With r2SCAN+rVV10, we obtain for an isolated slab with 8 metal-atom layers built from bulk ferroelectric Pca21 HfO2 in the (110) orientation (bulk P ∥ c, 1×2 cell, adsorbate-free) (remark: the same calculation in HSE06 missed its lab check; the k-mesh can miss a band edge) an IP (bulk VBM, average of both sides) of 6.25 eV.
With PBEsol ΔSCF on r2SCAN+rVV10 geometries, we obtain for a C atom (bonded to H, O and 2 C) of intact adsorbed AlMe2(OiPr) on bare Mo(110) (coverage 0.89 per nm²) (remark: not checked against measurements; at best metastable, as a reacted form is lower) a core-level C 1s binding-energy shift (relative to C bonded to H, O and 2 C in gaseous AlMe2(OiPr), after adding the adsorbate-free surface's work function) of -0.91 eV.
Calculations on a tungsten-for-silicon substitution in TiSi2 (space group Fddd) (a < b < c) with LAK + defect scattering theory (remark: not checked against measurements) yield an average residual resistivity per at.% over crystal directions, dilute limit of 25.5 μΩ cm per at.%.
With r2SCAN+rVV10//rev-vdW-DF2, we obtain for the reaction CCHCH2CHCCH2CH2CHO* → CCHCH2CCCH2CH2CHO* + H* on Ru(0001) (remark: not checked against measurements) a reaction energy at infinite separation of the adsorbed species of -0.79 eV.
Calculations on the removal of one surface atom as Cu(g) on initially bare Cu(100), after adsorbing 3.9 N per nm² (1.01 nm² cell) with RPBE//r2SCAN+rVV10 (remark: not checked against measurements; an upper bound) yield a lowest removal energy found among the sites, with any ligands supplied by the surface of 3.44 eV.
With HSE06-D3(BJ)//r2SCAN+rVV10, we obtain for the etch step (*Ge)SiCl3 → *GeCl + SiCl2(g) (SiCl2 leaving; once the site has reacted with 2 HCl) on Si0.5Ge0.5(100)-(2×1), with one Cl on each dimer atom (at the Si that starts bonded to Cl at 2.03, Cl at 2.03, Cl at 2.04 and Ge at 2.43 Å, whose 2.03 Å bond breaks, whose 2.43 Å bond breaks, 1.22 nm² cell) (remark: includes the strain of a crowded layer; its k-points omit Γ, so the gap may be too wide; may include the relief of strain in an etched pit; one random arrangement of the alloy) a calculated Eg (thin slab with surface states, after the step, any gaseous product desorbed) of 2.06 eV, an E_HOMO of the reacted slab (E_vac = 0, any gas product removed) of -6.69 eV and a lowest unoccupied orbital energy ε_LUMO of the slab relative to E_vac (post-step, any volatile product removed) of -4.63 eV.
With r²SCAN, we obtain for an O atom (of a hydroxyl; neighbours Zn at 1.99 Å (which has 4 O), Zn at 2.04 Å (5 O), Zn at 2.14 Å (5 O); H at 0.984 Å; 0.98 Å from the defect) at interstitial H (charge +1; as a hydroxyl; nearest metals Zn at 2.3 Å, Zn at 2.4 Å, Zn at 2.4 Å, Zn at 2.6 Å and Zn at 2.7 Å) in a-InGaZnO (In:Ga:Zn = 1:1:4) (remark: not checked against measurements; a learned potential made the glass; includes a lasting rearrangement of the glass; without the cell's charged background, about 0.2 eV higher per unit of positive charge; with the core hole its sign may differ) a ΔEB(O 1s, initial state) with respect to the pristine-film O average of 0.54 eV and an initial-state O 1s core-level binding energy shift relative to the same atom in the defect-free structure of 0.89 eV.
With PBE0-D3(BJ)//ωB97X-D3(BJ), we obtain for the gas-phase dissociative ionization e⁻ + Ge(dmamp)2 → Ge(dmamp) + dmamp⁺ (rearranged) + 2 e⁻ (dmamp: 1-dimethylamino-2-methyl-2-propoxo) (remark: not checked against measurements) a reaction threshold energy from thermochemistry at 0 K of 8.70 eV.
Calculations on the reaction SiH2Cl2(g) → SiHCl2* + H* (dissociative adsorption) at the two atoms of the upper terrace's last dimer (bare Si and bare Si) on H-covered Si(001)-(2×1) with rebonded SB step edges, apart from the reacting sites (in-plane supercell area 4.73 nm²) with r2SCAN+rVV10 yield a Si-Si bond length of the newly formed bond in the product of 2.32 Å and a d(H-Si) of the new bond, product of 1.49 Å.
With DD-PBE0 on r2SCAN geometries, we obtain for an interstitial Al atom in amorphous hydrogenated silicon carbonitride, a-SiCN:H, containing 39 at.% H (q = +1, midgap Fermi level, mean over the most stable site in each supercell) (remark: not checked against measurements; the glass is a bond-switching model; the glass settled further in some cells) a solution energy (atomic Al reference) of -3.25 eV.
With RPBE//rev-vdW-DF2, we obtain for Ni(dmap)2 adsorbed on Ni-terminated δ-Ni2Si(100) (axes b < a < c) precovered with 5.1 I per nm² (1.57 nm² cell, dmap: 1-dimethylamino-2-propoxide) (remark: a rough estimate, and no saddle) a molecular penetration barrier of the covering layer, gas-phase reference of 4.03 eV.
Calculations on the removal of one surface atom as GaBr3(g) on slab of GaN(0001) passivated with OH on ¾ of its uppermost Ga atoms and H2O on the remaining ¼, after one-for-one replacement of OH by Br to a coverage of 5.7 Br/nm² (1.05 nm² slab cell) with r2SCAN+rVV10 (remark: not checked against measurements; a rebuilt layer, which a real surface needn't reach; an upper bound; the polar slab has an unscreened field; the starting surface has a lower form) yield a lowest removal energy found among the sites, with any ligands supplied by the surface of 4.26 eV.
With PBEsol (partly with r2SCAN force constants) + T-matrix and Boltzmann transport, we obtain for a phosphorus-for-zinc substitution in ZnInGaO4 (space group R3m) (ordered structure, charge state +3, phonon-carrier scattering neglected, directionally averaged) (remark: the same calculation in r2SCAN missed its lab check on dopants that give free carriers; the defect's scattering is probably a little low; the real, disordered material conducts heat much less well) a critical defect concentration for a 10% drop in κL at 300 K of 1.8e+19 cm⁻³ and a critical defect concentration for a 50% drop in κL at 300 K of 3.5e+20 cm⁻³.
Calculations on a Ga atom (neighbours O at 1.87, 1.88, 1.91 and 1.93 Å; nearest metal In at 2.76 Å; 2.37 Å from the defect) at an O vacancy (charge +1; the missing O was bonded to 1 In, 2 Ga and 1 Zn; nearest metals In at 2.1 Å, Ga at 2.4 Å, Zn at 2.6 Å, Ga at 2.8 Å and Zn at 3.2 Å) in a-InGaZnO (In:Ga:Zn = 1:4:1) with r²SCAN (remark: a learned potential made the glass; this form is never the stable one in HSE06) yield an atomic s spin population ρs in the PAW sphere of 0.018 electrons, a p contribution to the atom's net spin in its projector augmented-wave (PAW) sphere of 0.022 electrons and a d-projected spin population within the atomic PAW sphere of 0.013 electrons.
With LAK on r2SCAN geometries, we obtain for an In atom (neighbours O at 2.11, 2.15, 2.17, 2.21 and 2.25 Å; H at 1.93 Å; nearest metal In at 3.23 Å; 1.93 Å from the defect) at an O vacancy holding two H (charge +2; as one H on metal and a hydroxyl; the missing O was bonded to 4 In; nearest metals In at 1.9 Å, In at 2.2 Å, In at 2.3 Å, In at 2.5 Å and In at 3.7 Å) in a-In2O3 (remark: such values missed their lab check, which had only other elements; a learned potential made the glass) a ¹¹⁵In quadrupole coupling C_Q (eQV_zz/h) of 82 MHz and an asymmetry parameter η of the electric field gradient tensor of 0.80.
With CCSD(T)//ωB97X-D3(BJ), we obtain for gaseous HfCl3Br (name: bromotrichlorohafnium) (remark: not checked against measurements) a vertical ionization potential of 11.37 eV, an AIE of 10.99 eV, a vertical EA of 0.51 eV, an EA_ad of 1.18 eV and a VDE of the anion of 2.22 eV.
Calculations on pyridine adsorbed on amorphous SiO2 film surface with an areal OH density of 4.1/nm² (at a gas pressure of 10 Pa, in a 1.45 nm² simulation cell) with transition-state theory on HSE06-D3(BJ)//r2SCAN+rVV10 (remark: not checked against measurements; one patch of a glass that a learned potential made; the slab has a lower form) yield a log10 of the equilibrium site occupancy (fraction of sites) by the intact molecule at 250 °C, neglecting reactions of -0.9.
Calculations on Zr(NMe2)4 adsorbed on amorphous Al2O3 with 7.2 OH per nm² (coverage 0.45 per nm², reacted: ZrC8H25N4 (with H from the surface, on O)) with rev-vdW-DF2//r2SCAN+rVV10 (remark: not checked against measurements; one small patch, and a learned potential made the glass; the surface is metastable, as it has a lower form; other products may be lower) yield a reactive adsorption energy relative to the gas-phase molecule (negative = exothermic) of -2.46 eV.
With r²SCAN, we obtain for interstitial hydrogen in an amorphous SiO2 stack between TiN(001) electrodes, enriched by 1.7 O per nm² (2.0 Å from the terminating plane of the electrode at interface 1, density per area 8.6×10¹³ cm⁻²) (remark: one site in one model) a number of electrons transferred from the defect to the electrode (Bader) of -0.67, a minimum bond length at the H atom (H–Si bond) of 1.58 Å and a Bader charge on H of -0.69 e.
Calculations on an O vacancy near the interface of Al2O3 on Ge(001) (0.4 Å into the amorphous Al2O3 from interface 1, the upper (001) face of Ge against Al2O3, total charge +1, reaction: H in the O vacancy → the vacancy + H on a nearby anion) with HISS (remark: one path at one site in one model; an end point may not be fully relaxed; may include a change elsewhere in the stack; more than one step, with one saddle converged; not checked against measurements) yield an ETS − EIS of 1.69 eV.
Calculations on a bilayer of WSSe (Se-W-S from the bottom) on WSSe (S-W-Se from the bottom) in AbA CbC stacking (registry given bottom first, anions in caps) with HSE06-D3(BJ) on r2SCAN+rVV10 geometries (remark: not checked against measurements; sensitive to the layer spacing, which this method didn't relax) yield an energy measured from that of the AbA BaB registry of 44.72 meV per unit cell.
Calculations on the gas-phase reaction SiH2(NEt2)2 + H2O → SiH(NEt2)2(OH) + H2 with transition-state theory on ωB97M-V//PBE0-D3(BJ) (remark: not checked against measurements; the barrier from the reactants' complex may be much higher) yield a log10(k′/s⁻¹), with k′ the pseudo-first-order rate constant at 100 Pa co-reactant and 200 °C of -11.6, a log10(k′/s⁻¹), with k′ the pseudo-first-order rate constant at 100 Pa co-reactant and 300 °C of -9.3 and a log10(k′/s⁻¹), with k′ the pseudo-first-order rate constant at 100 Pa co-reactant and 400 °C of -7.7.
Calculations on Al(N(CH3)2)(acac)* → Al(acac)* + N(CH3)2* on the Al/Co-terminated CoAl(110) surface (acac: acetylacetonate) with harmonic transition-state theory on r2SCAN+rVV10//rev-vdW-DF2 (remark: the same calculation in rev-vdW-DF2 missed its lab check on barriers; the slab's lower magnetic state isn't used) yield a log10 of the forward rate constant in s⁻¹ at 200 °C of 4.6, a log10 of the forward rate constant in s⁻¹ at 300 °C of 6.1, a log10 of the forward rate constant in s⁻¹ at 400 °C of 7.0 and a log10 of the reverse rate constant in s⁻¹ at 300 °C, per site at unit coverages of 7.9.
Calculations on the gas-phase dissociative electron attachment e⁻ + GaCl2(OtBu) → GaCl(OtBu) + Cl⁻ with r2SCAN-D4//ωB97X-D3(BJ) (remark: not checked against measurements) yield a reaction threshold energy from thermochemistry at 0 K of 0.55 eV.